MgNiSiO4 (Pnma) / r2SCAN+U / average Mg vibrational frequency ωav 338 1/cm / average Ni vibrational frequency ωav 213 1/cm / average Si vibrational frequency ωav 587 1/cm / average O vibrational frequency ωav 508 1/cm
Sm3GaO6 (Cmc21) / r²SCAN / average Sm vibrational frequency ωav 145 1/cm / average Ga vibrational frequency ωav 250 1/cm / average O vibrational frequency ωav 413 1/cm
Cu3Si (I4/mmm) / r²SCAN / average Cu vibrational frequency ωav 163 1/cm / average Si vibrational frequency ωav 254 1/cm
C8H22Al2F2N2O8P2 (P-1) / r2SCAN+rVV10 / average F vibrational frequency ωav 287 1/cm